First-principles data

rev-vdW-DF2 gives CH2OH adsorbed on Ir(111) with a precoverage of 2.9 CH2CHCH2 nm⁻² (slab cell with a surface area of 1.03 nm²) a minimum bond length from adsorbed-species carbon to surface iridium of 2.09 Å, a minimum bond length from adsorbed-species oxygen to surface iridium of 2.28 Å, an intramolecular C–H bond length of the adsorbed species of 1.10 Å, an intramolecular C–O bond length of the adsorbed species of 1.49 Å and an intramolecular O–H bond length of the adsorbed species of 0.98 Å.
r2SCAN+rVV10 gives Rh substituting for Mo (RhMo) in 3R-MoS2 (R3m, rhombohedral) (remark: this charge state isn't settled) a Bader charge of the Rh atom in charge state +1 of 0.44 e, a Bader charge of the Rh atom in charge state 0 of 0.38 e and a Bader charge of the Rh atom in charge state -1 of 0.37 e.